Computed values

interstitial Hf near the interface of monoclinic HfO2(001) on amorphous SiO2 (1.1 Å into the amorphous SiO2 from interface 2, bonded to 5 O at charge +4, bonded to 6 O at charge -2) was studied in HSE06 hybrid DFT (remark: one site in one model; a metastable level; includes a wider rearrangement of the stack; the defect moves or rebonds away from this site; this method missed its lab check), where its optical level for charge -2 to -1, above the valence-band maximum of monoclinic HfO₂ equals 4.59 eV, its E_rel (q: -2 → -1, after the vertical transition) equals 0.90 eV and its mass-weighted distortion ΔQ (-1/-2) equals 3.8 amu^½ Å.